Calculated properties

| Crystal | Symmetry | System | Method | Remark | Result | experimental value |
|---|---|---|---|---|---|---|
| tetragonal CaPd2Ge2 | #129 | - | r²SCAN | - | volume 19 Å³ per atom | - |
| tetragonal V2O5 | #85 | - | HSE06 | - | theoretical band gap 2.6 eV | V2O5 (orthorhombic, Pmmn): optical gap 2.2 eV (single crystal, optical absorption edge) |
| tetragonal Ca2RhH5 | #107 | - | r²SCAN with independent particles and r²SCAN's gap, where absorption reaches 1 per μm | - | photon energy at which absorption reaches 1 per μm 0.89 eV | - |
| NaCl-type BaTe | - | carriers: electrons | PBEsol, with HSE06's band energies | - | electron mobility from full matrix elements, along the best axis 58 cm²/(V s); weighted electron mobility, the mobility times the density-of-states mass to the power 3/2 52 cm²/(V s); momentum relaxation time of electrons 13 fs; size of the Seebeck coefficient with 10¹⁸ electrons per cm³, by that model 460 μV/K; acoustic phonons' share of the electrons' resistance, to the nearest 5% 0.0 %; electrons' density-of-states mass on HSE06's bands 0.93 mₑ | - |
| Cs2LiScCl6 | Fm-3m | - | r²SCAN+rVV10 | without LO-TO splitting | highest zone-center phonon frequency 305 cm⁻¹ | - |
| rhombohedral Pr2CoGaO6 | #148 | - | r²SCAN+U | - | bulk modulus 201 GPa | - |
| trigonal CaSn2Cl6 | #162 | - | r²SCAN | - | net magnetic moment 0.0 μB per atom | - |
| monoclinic La3Ge3Cl2 | #12 | - | r²SCAN+rVV10 | - | highest plasma frequency of any direction 2.83 eV; difference between the highest and the lowest plasma frequency 2.19 eV | - |